Calculated properties

## electron-induced dipolar dissociation of gaseous CH<sub>3</sub>I into H⁻ and CH<sub>2</sub>I⁺
ωB97M-V//ωB97X-D3(BJ) results
remark: not checked against measurements
thermodynamic energy threshold E<sub>thr</sub> at 0 K: 11.88 eV

## hexagonal La<sub>7</sub>Pd<sub>3</sub> in No. 186, cell and coordinates from the r²SCAN meta-GGA
r²SCAN results
average carrier speed at the Fermi level: 2.10 ×10⁵ m/s

## first intermediate in the aqueous cleavage of the Si-N bond of Si(NHSiH3)2(NH2)-NHSiH3 (a cluster model of silicon nitride) by acid hydrolysis with H3O⁺, 3 further explicit waters, etchant at 1 mol/L, associative path; at this point: adduct
B3LYP-D4/C-PCM results
Si–N distance to the leaving group: 1.747 Å
new-bond length d(Si–O): 1.916 Å
∠(new bond, bond to LG): 87 degrees

## a-InZnO (In:Zn = 1:1), O atom (neighbours Zn at 2.16 Å (which has 4 O), Zn at 2.27 Å (4 O), In at 2.30 Å (5 O), In at 2.35 Å (6 O), In at 2.40 Å (6 O)), defect-free, melt-quenched sample 4
HSE06 ΔSCF on r²SCAN geometries results
remark: not checked against measurements; a learned potential made the glass
XPS chemical shift ΔE<sub>b</sub> of the O 1s level relative to its mean in the defect-free film: -0.20 eV

## a bilayer of WSSe (Se-W-S from the bottom) on WSe2 in AbA AbA stacking, sites lettered from the bottom, anions in capitals, strained to a common lattice
LDA results
remark: not checked against measurements
stacking energy relative to AbA BcB: 64.36 meV per unit cell
vdW gap d<sub>vdW</sub> (atomic plane to atomic plane): 3.822 Å
change in electrostatic potential from the bottom vacuum to the top vacuum: -682.8 mV

## amorphous HfO2 with 6.7 OH per nm², reaction [C6H6N]* + HfCp2Cl2 → Cl* + [C6H6N]Hf(C5H5)2Cl (HfCp2Cl2 = dichlorobis(cyclopentadienyl)hafnium) at a full inhibitor layer of aniline (bound by aniline + OH* → C6H6N* + H2O; 4.2 per nm²), less one molecule per cell,, 1.19 nm² cell
ωB97M-V//r²SCAN+rVV10 results
remark: not checked against measurements; from a constrained structure, not a true saddle; one patch of a glass that a learned potential made
apparent barrier (transition state vs. separated reactants): 0.90 eV
activation energy from the adsorbed state: 2.00 eV

## pristine (100) surface of TiN, reaction [C3H7O]* + Ru(EtCp)2 → EtCp* + [C3H7O]Ru(EtCp) (Ru(EtCp)2 = bis(ethylcyclopentadienyl)ruthenium) at a full inhibitor layer of isopropanol (bound by iPrOH → C3H7O* + ½ H2; 5.0 per nm²), less one molecule per cell,, at a gas pressure of 10 Pa, in a 1.78 nm² simulation cell
transition-state theory on r²SCAN+rVV10 results
remark: not checked against measurements; from a constrained structure, not a true saddle; the final products' energy is unknown; with estimated vibrations
log10 of the net rate per site in s⁻¹ at 150 °C, ignoring competing reactions: -59.8
log10 of the net rate per site in s⁻¹ at 250 °C, ignoring competing reactions: -48.6
log10 of the net rate per site in s⁻¹ at 350 °C, ignoring competing reactions: -40.9

## Cu at the Σ = 9 (114)[1-10] symmetric tilt grain boundary in bcc Mo, solute in place of Mo, solute density per area 4.75 nm⁻²
PBEsol + Landauer transport results
remark: the same calculation in r2SCAN missed its lab check on pure metals' clean boundaries; may not be converged
change in specific resistance relative to the clean grain boundary: 0.15 fΩ m²
specific resistance (resistance × area): 0.989 fΩ m²
electron reflection coefficient R (mean): 55.6 %
Landauer conductance per unit area: 0.5625 ×10¹⁵ S/m²

## Ru(0001) + (2×2)-O_hcp at θ = 1/4, inhibitor layer of aniline (bound by aniline → C6H6N* + ½ H2), lateral cell area: 1.76 nm²
RPBE//r²SCAN+rVV10 results
remark: r2SCAN+rVV10 missed its lab check on layers' densities and losses
reaction energy per added molecule from 3.4 to 4 per nm²: 1.17 eV
reaction energy per added molecule from 4 to 4.5 per nm²: 3.94 eV

## HfZrO4 in P-1, P on O's site, an ordered alloy, on the 2i site with 1 Hf + 2 Zr + 1 O neighbours at a mean 2.20 Å
r²SCAN results
r<sub>min</sub>(P–Hf), charge state q = -1: 2.38 Å
magnitude of the P displacement from its lattice site for defect charge -1: 0.87 Å

## amorphous indium gallium zinc oxide with an atomic ratio of In:Ga:Zn = 2:2:1, O atom (bonded to 1 In, 1 Ga and 1 Zn; 3.85 Å from the defect) at interstitial H (charge +1; as a hydroxyl; nearest metals In at 2.3 Å, In at 2.6 Å, In at 2.7 Å, In at 2.7 Å and Ga at 3.0 Å)
r²SCAN results
remark: such values missed their lab check; a learned potential made the glass; includes a lasting rearrangement of the glass; the sign means little, as η is near 1
¹⁷O C_Q: 2.75 MHz
EFG asymmetry parameter η: 0.90

## the intermediate in the aqueous cleavage of the In-N bond of In(OH)2(H2O)-NHIn(OH)2(H2O) (a cluster model of InN) by HF, 3 further explicit waters, etchant at 1 mol/L, a path on which the metal first binds the new group; at this point: with the bond whole and a new group other than water on the metal
ωB97M-V/SMD//B3LYP-D4 results
bond order (Wiberg) of the In–N linkage to the departing fragment: 0.44
intrinsic atomic orbital (IAO) charge on the In center: 1.57 e
IAO charge on the leaving N: -1.00 e
Wiberg bond index of the newly formed In–F bond: 0.41

## bimolecular oxidative-addition reaction between Mo(CO)5(g) and CH4(g) producing MoH(CH3)(CO)5(g)
CCSD(T)//ωB97X-D3(BJ) results
remark: the same calculation in ωB97M-V missed its lab check on activation energies; its basis overbinds saddles with such heavy atoms, so the barrier is probably too low
enthalpy of the singlet transition state relative to the separated reactants at 298 K: 90.0 kJ mol⁻¹

## near-interfacial V_O defect containing 2 added H atoms, a-Al<sub>2</sub>O<sub>3</sub> on a-InGaZnO<sub>4</sub>, 2.0 Å deep in a-Al<sub>2</sub>O<sub>3</sub>, measured from interface 2
HSE06 results
remark: one site in one model; a lower structure may be missing; the passivant doesn't stay bonded at the defect; includes a wider rearrangement of the stack; an unsure charge correction; its depth differs with its charge; not checked against measurements
E<sub>reaction</sub> (passivation, H<sub>2</sub> reservoir) at E<sub>F</sub> = E<sub>midgap</sub> of amorphous InGaZnO<sub>4</sub>, negative for exothermic: -2.97 eV

## bare Rh(111) surface, surface Rh atom (bonded to 9 Rh, and to F of the adsorbate; level with the adsorbate-free surface's top heavy atom; one of 2 alike) beside intact adsorbed TaF5, adsorbate coverage of 1.01 per nm²
r²SCAN on r²SCAN+rVV10 geometries results
Q<sub>Bader</sub> of Rh (ground state): 0.13 e
Bader atomic charge q(Rh) in the core-hole final state, hole charge counted: 0.00 e

## amorphous InGaZnO<sub>4</sub> surface with an OH density of 6.9 nm⁻², reaction Ru(tmm)(CO)3 → Ru(tmm)(CO)2* + CO (Ru(tmm)(CO)3 = tricarbonyl(trimethylenemethane)ruthenium), at a gas pressure of 10 Pa, in a 1.16 nm² simulation cell
transition-state theory on HSE06-D3(BJ)//r²SCAN+rVV10 results
remark: r2SCAN+rVV10 missed its lab check on sticking probabilities; one patch of a glass that a learned potential made; the slab has a lower form; with estimated vibrations
activation energy for reaction out of the adsorbed state from the Arrhenius equation at 250 °C: 1.59 eV
common logarithm of the forward reaction rate coefficient (per second, from the adsorbed state) at 250 °C: -2.7
log10 of the rate constant of the reverse reaction in s⁻¹ at 250 °C: 8.2
log10 of the fraction of impinging molecules that react at 250 °C: -12.3

## dissociation of adsorbed MoOBr<sub>2</sub> into MoOBr* and Br* on Si-terminated t-MoSi<sub>2</sub>(112) (tetragonal)
r²SCAN+rVV10//rev-vdW-DF2 results
remark: the same calculation in rev-vdW-DF2 missed its lab check; no saddle, as the path falls straight to the products
E<sub>a</sub> along the proposed path (from the adsorbed reactant): 0.04 eV

## the gas-phase dissociative electron attachment e⁻ + VO(OiPr)2 → VO(OiPr)⁻ + OiPr
r²SCAN-D4//ωB97X-D3(BJ) results
remark: not checked against measurements
thermodynamic energy threshold E<sub>thr</sub> at 0 K: 3.20 eV

## NH<sub>2</sub>⁻ formation from BF(NH<sub>2</sub>) by gas-phase DEA with loss of neutral BF
B2GP-PLYP-D3(BJ)//ωB97X-D3(BJ) results
remark: not checked against measurements
thermodynamic energy threshold E<sub>thr</sub> at 0 K: 2.79 eV

## gas-phase oxidative addition RhCp(CO) + CH3CH2I → Rh(C2H5)CpI(CO)
ωB97X-D3(BJ) results
molar activation entropy from infinitely separated reactants along the singlet reaction path at 1 bar and 298 K: -180.6 J/(mol K)
ZPE(TS) − ΣZPE(isolated reactants) for the singlet path: 1.9 kJ mol⁻¹

## alpha-quartz SiO<sub>2</sub>, Pt<sub>Si</sub> center, charge +1, spin 1/2, about C2 symmetry, nucleus: Si with 4 O at 1.60 to 1.62 Å, 5.63 Å from the atom with the most spin, mean of 2 alike
r²SCAN on HSE06 geometries results
remark: the ground state is unsure; the isotropic part lacks core polarization
isotropic hyperfine interaction with the ²⁹Si nucleus: 0.82 MHz
A<sub>dip</sub>(²⁹Si) (A∥ = A<sub>iso</sub> + 2A_dip): -0.15 MHz

## InGaZnO<sub>4</sub> (R3m) doped with tin to 7.7×10²⁰ atoms/cm³ (6.25% of the gallium sites), Ga and Zn on separate crystal planes, periodically arranged neutral dopants, cell fixed to the undoped r2SCAN one, spin-orbit interaction omitted
TASK on r²SCAN geometries results
remark: the same calculation in HSE06 missed its lab check
computed Δ(E<sub>C</sub> − E<sub>V</sub>) of the pristine host with the same density n of jellium-compensated electrons: -0.023 eV
optical band gap widening (undoped host, same electron concentration, jellium background): 0.906 eV
m*<sub>opt</sub> (undoped host + jellium, same electron concentration): 0.399 m0
bare plasma energy of the jellium-doped host at the same electron density: 1.63 eV

## Sn-doped polar orthorhombic HfO<sub>2</sub> (Pca2₁) with Sn on 6.25% of cation sites, (001)-oriented film at +2% biaxial strain, single Hf<sub>30</sub>Sn<sub>2</sub>O<sub>64</sub> special quasirandom structure
r²SCAN results
remark: not checked against measurements
a lattice parameter: 5.360 Å
b-axis length: 5.128 Å
c lattice parameter: 5.017 Å

## amorphous indium gallium zinc oxide with an atomic ratio of In:Ga:Zn = 1:2:1, Zn atom (neighbours O at 1.90, 1.91 and 2.17 Å; H at 1.70 Å; nearest metal In at 3.11 Å; 1.7 Å from the defect) at an O vacancy holding two H (charge +2; as one H on metal and a hydroxyl; the missing O was bonded to 1 In, 2 Ga and 1 Zn; nearest metals Zn at 1.8 Å, In at 2.0 Å, Ga at 2.4 Å, Ga at 2.8 Å and Ga at 3.2 Å)
HSE06 on r²SCAN geometries results
remark: such values missed their lab check; a learned potential made the glass; includes a lasting rearrangement of the glass
C_Q(⁶⁷Zn): -27.7 MHz
EFG asymmetry parameter η: 0.74

## wurtzite ZnO, N<sub>O</sub>-V<sub>O</sub> complex, charge +2, spin 1/2, about Cs symmetry, nucleus: Zn with 1 N at 1.88 Å and 2 O at 1.89 Å, 1.88 Å from the atom with the most spin
PBEsol on HSE06 geometries results
quadrupole coupling constant of ⁶⁷Zn: 64.8 MHz
atomic spin population (Voronoi partitioning): 0.023 electrons

## gas-phase ion-pair formation e⁻ + SnCl4(OMe2) → SnCl3(OMe2)⁺ + Cl⁻ + e⁻
B2GP-PLYP-D3(BJ)//ωB97X-D3(BJ) results
remark: not checked against measurements
thermodynamic energy threshold E<sub>thr</sub> at 0 K: 6.78 eV

## diffusion of Cu along the boundary of a Σ7 (321)[-111] symmetric tilt bicrystal of fcc Au
RPBE results
remark: the same calculation in r2SCAN missed its lab check
E<sub>m</sub> of the Cu–vacancy complex on Au sites, ∥ [-111]: 0.35 eV
E<sub>m</sub> of the Cu–vacancy complex on Au sites, ∥ [1-45]: 0.41 eV

## wurtzite-structure AlN containing 16.7 at.% magnesium and 16.7 at.% hafnium relative to total cations, (0001)-oriented film at +3% biaxial strain, single Al<sub>32</sub>Mg<sub>8</sub>Hf<sub>8</sub>N<sub>48</sub> special quasirandom structure, monodomain
PBEsol results
remark: the same calculation in r2SCAN+rVV10 missed its lab check
d<sub>33</sub>,f along the film normal: 29.12 pm/V

## the reaction Mo(HN(CH3)2)(N(CH3)2)N* → Mo(N(CH3)2)N* + HN(CH3)2* on Mo/N-terminated β-Mo2N(001)
rev-vdW-DF2 results
r(Mo···N) of the scissile bond in the transition structure: 3.22 Å
imaginary frequency of the transition state (magnitude, rigid slab): 91 1/cm
net Bader charge of the adsorbate at the transition state: -0.71 e
E<sub>ZPE</sub>(TS) − E<sub>ZPE</sub>(IS): -0.08 eV

## rhombohedral CaSi<sub>2</sub> in No. 166, off-center N on Si's site, Si site, Wyckoff 6c, nearest neighbor Si, d<sub>NN</sub> = 2.38 Å
RPBE results
remark: not checked against measurements
defect formation energy relative to the lowest-energy N site at the Ca-rich limit where a native defect becomes spontaneous: 0.45 eV
defect formation energy relative to the lowest-energy N site at the Si-rich limit where a native defect becomes spontaneous: 1.58 eV
defect formation energy relative to the lowest-energy N site, with chemical potentials halfway between their extremes: 1.01 eV

## orthorhombic Si<sub>2</sub>N<sub>2</sub>O in No. 36, B<sub>Si</sub> center, q = -1, point group C1
r²SCAN results
B–O bond length at the defect: 1.487 Å
net integrated spin magnetization: 0 μB

## AlH(CH<sub>3</sub>)I* on Al/Sc-terminated Al<sub>3</sub>Sc(111)
rev-vdW-DF2 results
remark: some starts fell apart, so it may be short-lived
adsorbate C–H bond length: 1.10 Å
adsorbate Al–H bond length: 1.89 Å
adsorbate Al–I bond length: 2.69 Å